DFT (PBEsol) gives the Mo adatom on Si-terminated C11b MoSi2(112) (top atoms shifted to the lowest form found in the cut's own cell) (remark: the same calculation in r2SCAN missed its lab check on pure metals' adatoms; a lower path may exist; may depend on the cell's size; uses lower magnetic states in which it wasn't relaxed; this form of the face wouldn't be stable in equilibrium; may not be converged with the cell's size) an activation energy for diffusion along [11-1] (formation + migration), stoichiometric crystal at 300 °C of 3.75 eV and an E<sub>a</sub> of diffusion ⊥ [11-1], formation energy included, stoichiometric crystal at 300 °C of 3.76 eV.